DFT results

CaCuAg [P21/c] | r2SCAN | plasma energy: 4.38 eV | √⟨v_F²⟩: 5.99 ×10⁵ m/s | bulk resistivity × electron mean free path: 16.2 ×10⁻¹⁶ Ω m² | ωp,min: 3.93 eV | maximum plasma energy ħω_p: 4.75 eV | product of resistivity and electron mean free path along the most favourable axis: 13.5 ×10⁻¹⁶ Ω m²
LaNiIrGa2 [P4/nmm] | r2SCAN | plasma energy: 3.66 eV | √⟨v_F²⟩: 4.22 ×10⁵ m/s | bulk resistivity × electron mean free path: 16.5 ×10⁻¹⁶ Ω m² | ωp,min: 2.96 eV | maximum plasma energy ħω_p: 3.96 eV | product of resistivity and electron mean free path along the most favourable axis: 14.2 ×10⁻¹⁶ Ω m²
Ba2PdPt3 [R-3m] | r2SCAN | plasma energy: 2.47 eV | √⟨v_F²⟩: 4.23 ×10⁵ m/s | bulk resistivity × electron mean free path: 37.2 ×10⁻¹⁶ Ω m² | ωp,min: 1.81 eV | maximum plasma energy ħω_p: 2.74 eV | product of resistivity and electron mean free path along the most favourable axis: 31.4 ×10⁻¹⁶ Ω m²
Sc3Fe4Ge2Si2 [Immm] | r2SCAN | plasma energy: 1.93 eV | √⟨v_F²⟩: 1.86 ×10⁵ m/s | bulk resistivity × electron mean free path: 26.7 ×10⁻¹⁶ Ω m² | ωp,min: 1.71 eV | maximum plasma energy ħω_p: 2.30 eV | product of resistivity and electron mean free path along the most favourable axis: 19.4 ×10⁻¹⁶ Ω m²
Pd6CrMg [P4/mmm] | r2SCAN | plasma energy: 3.60 eV | √⟨v_F²⟩: 2.66 ×10⁵ m/s | bulk resistivity × electron mean free path: 12.6 ×10⁻¹⁶ Ω m² | ωp,min: 3.16 eV | maximum plasma energy ħω_p: 3.81 eV | product of resistivity and electron mean free path along the most favourable axis: 11.7 ×10⁻¹⁶ Ω m²
Mg4AuIn [Pmmm] | r2SCAN | plasma energy: 6.04 eV | √⟨v_F²⟩: 9.46 ×10⁵ m/s | bulk resistivity × electron mean free path: 13.5 ×10⁻¹⁶ Ω m² | ωp,min: 5.69 eV | maximum plasma energy ħω_p: 6.40 eV | product of resistivity and electron mean free path along the most favourable axis: 12.3 ×10⁻¹⁶ Ω m²
LaFe2B6 [Immm] | r2SCAN | plasma energy: 1.92 eV | √⟨v_F²⟩: 2.13 ×10⁵ m/s | bulk resistivity × electron mean free path: 32.0 ×10⁻¹⁶ Ω m² | ωp,min: 1.86 eV | maximum plasma energy ħω_p: 1.96 eV | product of resistivity and electron mean free path along the most favourable axis: 31.1 ×10⁻¹⁶ Ω m²
VAl2Sr3O9 [P-3m1] | r2SCAN | plasma energy: 1.55 eV | √⟨v_F²⟩: 2.20 ×10⁵ m/s | bulk resistivity × electron mean free path: 46.2 ×10⁻¹⁶ Ω m² | ωp,min: 0.45 eV | maximum plasma energy ħω_p: 1.87 eV | product of resistivity and electron mean free path along the most favourable axis: 31.8 ×10⁻¹⁶ Ω m²
Ni2La2Ge3 [Cmcm] | r2SCAN | plasma energy: 1.91 eV | √⟨v_F²⟩: 2.57 ×10⁵ m/s | bulk resistivity × electron mean free path: 38.4 ×10⁻¹⁶ Ω m² | ωp,min: 1.59 eV | maximum plasma energy ħω_p: 2.12 eV | product of resistivity and electron mean free path along the most favourable axis: 31.6 ×10⁻¹⁶ Ω m²
BaPd2SnAs [P4/nmm] | r2SCAN | plasma energy: 4.47 eV | √⟨v_F²⟩: 5.67 ×10⁵ m/s | bulk resistivity × electron mean free path: 14.6 ×10⁻¹⁶ Ω m² | ωp,min: 3.42 eV | maximum plasma energy ħω_p: 4.92 eV | product of resistivity and electron mean free path along the most favourable axis: 12.4 ×10⁻¹⁶ Ω m²
Al3IrV12 [Pmmm] | r2SCAN | plasma energy: 2.24 eV | √⟨v_F²⟩: 1.47 ×10⁵ m/s | bulk resistivity × electron mean free path: 15.6 ×10⁻¹⁶ Ω m² | ωp,min: 2.03 eV | maximum plasma energy ħω_p: 2.36 eV | product of resistivity and electron mean free path along the most favourable axis: 14.0 ×10⁻¹⁶ Ω m²
GaInMgSc [Pmmm] | r2SCAN | plasma energy: 5.19 eV | √⟨v_F²⟩: 8.25 ×10⁵ m/s | bulk resistivity × electron mean free path: 15.7 ×10⁻¹⁶ Ω m² | ωp,min: 5.12 eV | maximum plasma energy ħω_p: 5.24 eV | product of resistivity and electron mean free path along the most favourable axis: 15.2 ×10⁻¹⁶ Ω m²